Simulation summary

We ran HSE06 on ordered InTe0.75S0.25 (Pm) (remark: doubtful: it includes the strain energy of another functional's geometry) and found that its mixing energy relative to InS and InTe in the Pnnm structure is 16.61 meV per atom.
When Nb substituting for Ge in thortveitite-type Sc2Ge2O7 (C2/m) (1 in 6) is calculated with r²SCAN+rVV10 (remark: doubtful: it includes the strain energy of another functional's geometry), the substitutional energy is -1.47 eV.